Calculated properties

| compound | space group | system | experiment | theory | remark | total magnetic moment per atom [μB per atom] |
|---|---|---|---|---|---|---|
| tetragonal Co$_3$Ga | I4/mmm, #139 | - | - | HSEsol | doubtful: the cell isn't fully relaxed | 1.33 |
| tetragonal FeMnRu$_4$Ti$_2$ | I4/mmm, #139 | - | - | PBEsol | - | 0.83 |
| tetragonal diiron carbide | I4/mcm, #140 | in the Fe$_2$B lattice | unstrained Fe2C (ε): saturation moment per atom 1.15 μB | SOGGA | - | 1.21 |
| monoclinic Ce$_3$Li$_2$NaS$_6$ | C2/m, #12 | - | - | PBEsol | - | 0.25 |